First-principles data

| Crystal | Case | Theory | Remark | log10 of the uptake rate on TiN(100) over that on SiO2 at 150 °C | log10 of the uptake rate on TiN(100) over that on SiO2 at 250 °C |
|---|---|---|---|---|---|
| clean TiN(100) vs. a-SiO2 with 4.1 OH/nm² | initial uptake of bis(ethylbenzene)molybdenum after the inhibitor bis(dimethylamino)dimethylsilane (100 Pa; a full layer wherever it stays), precursor pressure at the surface 10 Pa | transition-state theory on rev-vdW-DF2//r²SCAN+rVV10 (no better than guessing on published processes) | this method missed its lab check on sticking probabilities; first steps on ideal surfaces, not a film's selectivity; one patch of a glass that a learned potential made; the slab has a lower form; this approach missed its lab check on selectivity; uptake on SiO2 is rough; uptake on TiN(100) is rough | 17.6 | 13.8 |